First-principles data

[r2SCAN] tetragonal LaAuAgGe2 [I-4m2]: lattice parameter along the a axis = 4.397 Å, c-axis lattice parameter = 10.79 Å
[r2SCAN] orthorhombic Sr2CaPd3Sb4 [C222]: lattice parameter along the a axis = 6.564 Å, b lattice parameter = 6.568 Å, c-axis lattice parameter = 11.89 Å
[r2SCAN] PtSe2 (platinum(IV) selenide), two-dimensional structure: lattice parameter along the a axis = 3.703 Å, vertical distance between the top and bottom atoms = 2.637 Å
[r2SCAN] trigonal In3N2As [P3m1], As-site Sn (site 2 of 2), 1 out of 6: lattice parameter along the a axis = 3.738 Å, c-axis lattice parameter = 19.29 Å, mean distance between the dopant and its 4 nearest neighbours = 2.729 Å, ΔV_atom/V_atom = 1.035 %
[PBEsol] CaCu5-type YbNi5, Ni-site Fe (8-fold site), 1 out of 30: lattice parameter along the a axis = 4.812 Å, c-axis lattice parameter = 3.889 Å, mean distance between the dopant and its 8 nearest neighbours = 2.383 Å, ΔV_atom/V_atom = 0.311 %
[r2SCAN] triclinic InGa6AsSb6 [P1]: lattice parameter along the a axis = 4.335 Å, b lattice parameter = 4.336 Å, c-axis lattice parameter = 24.94 Å
[r2SCAN] K3CrO8 [I-42m]: lattice parameter along the a axis = 6.699 Å, c-axis lattice parameter = 7.545 Å; vs expt.: a = 6.71, c = 7.62 Å (tetragonal)
[PBEsol] cubic Mn2AuS4 [Fd-3m], Au-site Ag, 1 out of 4: lattice parameter along the a axis = 9.806 Å, mean distance between the dopant and its 4 nearest neighbours = 2.387 Å, ΔV_atom/V_atom = 0.392 %
[r2SCAN+D3(BJ)] 3R-gallium(II) selenide, Ga-site Bi (site 1 of 2), 1 out of 14: lattice parameter along the a axis = 3.831 Å, c-axis lattice parameter = 23.96 Å, mean distance between the dopant and its 4 nearest neighbours = 2.810 Å, ΔV_atom/V_atom = 3.465 %
[r2SCAN+D3(BJ)] MoO2 [R3m]: lattice parameter along the a axis = 2.809 Å, c-axis lattice parameter = 14.80 Å
[r2SCAN] orthorhombic CdHg3S4 [Pmn21], Cd-site Au, 1 out of 4: lattice parameter along the a axis = 8.353 Å, b lattice parameter = 7.222 Å, c-axis lattice parameter = 6.828 Å, mean distance between the dopant and its 4 nearest neighbours = 2.466 Å, ΔV_atom/V_atom = -0.954 %
[r2SCAN] monoclinic Au5Ag5Al2 [C2/m], Al-site Ni, 1 out of 6: lattice parameter along the a axis = 12.50 Å, b lattice parameter = 4.253 Å, c-axis lattice parameter = 8.636 Å, mean distance between the dopant and its 10 nearest neighbours = 2.764 Å, ΔV_atom/V_atom = -1.158 %
[r2SCAN] In2Ga5Sb7 [I-4m2], B substituting for Ga (site 2 of 3), 1 in 10: lattice parameter along the a axis = 4.375 Å, c-axis lattice parameter = 43.40 Å, mean distance between the dopant and its 4 nearest neighbours = 2.376 Å, ΔV_atom/V_atom = -3.035 %
[PBEsol] hexagonal Hg (elemental mercury) [P63/mmc]: lattice parameter along the a axis = 3.185 Å, c-axis lattice parameter = 10.68 Å, theoretical density = 14.20 g/cm³, avg. NN distance r_NN = 3.185 Å, shortest nearest-neighbor distance = 3.185 Å; vs expt.: Hg (solid, R-3m): density = 14.19 g/cm³
[r2SCAN+D3(BJ)] monoclinic ZrCl2I2 [P2/c], Cl-site Se, 1 out of 12: lattice parameter along the a axis = 6.474 Å, b lattice parameter = 8.805 Å, c-axis lattice parameter = 6.277 Å, mean distance between the dopant and its 2 nearest neighbours = 2.673 Å, ΔV_atom/V_atom = 0.237 %
[r2SCAN+D3(BJ)] trigonal InGa3TeSe3 [P3m1]: lattice parameter along the a axis = 3.901 Å, c-axis lattice parameter = 16.64 Å